{"formula": "clean Si(111)-2×2 adatom model", "case": "reaction SiF4(g) → SiF3* + F* (dissociative adsorption; SiF3 goes to the Si rest atom and F to the Si adatom) at an adatom and the nearest rest atom (bare Si and bare Si), 1.54 nm² supercell", "xc": "RPBE//r2SCAN+rVV10", "remark": "not checked against measurements", "reactant adsorption energy (negative if bound) [eV]": 0.09, "reaction energy ΔE (separated reactants → product) [eV]": -1.21}
{"formula": "Ge(111) with a monolayer of H (one on each outermost Ge atom)", "case": "etch step (*Ge)3GeH + I(g) → (*Ge)3Ge• + HI(g) (I• taking H), 1.25 nm² surface cell", "xc": "RPBE//r2SCAN+rVV10", "remark": "not checked against measurements; without the halogen atom's spin-orbit coupling", "reactant adsorption energy (negative if bound) [eV]": -0.45, "reaction energy from separated reactants to separated products [eV]": -0.36}
{"formula": "OH-terminated amorphous SiO₂ (4.1 OH nm⁻²)", "case": "etch step (*O)3SiF + Cl2(g) → (*O)2SiClF + *OCl (Cl2 breaking the Si-O back bond), Si site with initial bond lengths Si-F 1.59 Å and Si-O 1.60, 1.63, 1.63 Å, breaking the 1.63 Å bond, 1.45 nm² cell", "xc": "r2SCAN+rVV10", "remark": "not checked against measurements; one patch of a glass that a learned potential made; one site of one small amorphous model; the reference surface relaxed to a lower form; the surface is metastable, as it has a lower form", "reactant adsorption energy (negative if bound) [eV]": -0.44, "product energy relative to the separated reactants [eV]": 0.38, "reaction energy ΔE at the best site identified (product minus isolated reactants) [eV]": -0.04}
{"formula": "bare (110) face of rutile TiO₂", "case": "reaction AlMe3 → AlMe2* + Me* (dissociative adsorption), 1.15 nm² surface cell", "xc": "HSE06-D3(BJ)//r2SCAN+rVV10", "remark": "not checked against measurements; sensitive to the slab's thickness", "adsorption energy before reaction (negative if bound) [eV]": -1.73, "ΔE_rxn from the separated reactants to the product, at the most favourable site found [eV]": -2.43}
{"formula": "adsorbate-free GaN(10-10)", "case": "reaction CBr4(g) → CBr3* + Br* (dissociative adsorption; CBr3 goes to the Ga atom and Br to the N atom) at two bonded surface atoms (bare Ga and bare N), 1.32 nm² surface cell", "xc": "ωB97M-V//r2SCAN+rVV10", "remark": "not checked against measurements", "adsorption energy before reaction (negative if bound) [eV]": -0.99, "reaction energy from separated reactants to product [eV]": -1.72}
{"formula": "β-Si3N4(0001) with 6.0 NH2 and 6.0 NH per nm²", "case": "reaction N-H* + Al(NMe2)3 → N-Al(NMe2)2* + HNMe2 (first ligand exchange), 1.50 nm² cell", "xc": "HSE06-D3(BJ)//r2SCAN+rVV10 with a ωB97M-V cluster correction", "remark": "not checked against measurements", "reactant adsorption energy (negative if bound) [eV]": -1.45, "reaction energy from separated reactants to separated products [eV]": -0.41, "energy change on going from infinitely separated reactants to surface-bound products, before any desorb [eV]": -1.97, "desorption energy of the gas-phase product [eV]": 1.56}
{"formula": "Si₀.₅Ge₀.₅(100)-(2×1) with its dimer atoms each bearing one F", "case": "etch step F2(g) → F (on a further Ge) + F (on its neighbour Si and the site's own Ge), with the surface's Si-Ge (the named bond) parted (the first reaction of F2 near the Ge-Si back bond of (*Si)2(*SiF)GeF), near the site: one Si atom starts bonded to Si at 2.35, Ge at 2.39, Ge at 2.40, Ge at 2.40 Å, 1.22 nm² cell", "xc": "RPBE//r2SCAN+rVV10", "remark": "not checked against measurements; one random arrangement of the alloy", "adsorption energy before reaction (negative if bound) [eV]": 0.18, "reaction energy relative to the separated reactants [eV]": -4.16}
{"formula": "zinc-blende-structure ZnS(110), clean", "case": "etch step CF3I(g) → CF3 (on 1 S) + I (on 1 Zn) (CF3I breaking its C-I bond), 1.22 nm² surface cell", "xc": "HSE06-D3(BJ)//r2SCAN+rVV10", "remark": "not checked against measurements", "adsorption energy before reaction (negative if bound) [eV]": -0.67, "reaction energy relative to the separated reactants [eV]": -1.07}
{"formula": "hydroxylated monoclinic HfO₂(-111) surface bearing 2.3 terminal OH, 2.3 bridging OH and 2.3 H₂O per nm²", "case": "reaction O-H* + TiCl4 → O-TiCl3* + HCl (first ligand exchange), 1.31 nm² supercell", "xc": "rev-vdW-DF2//r2SCAN+rVV10", "remark": "not checked against measurements; includes a rearrangement of the surface; other bonds change too", "reactant adsorption energy (negative if bound) [eV]": -1.73}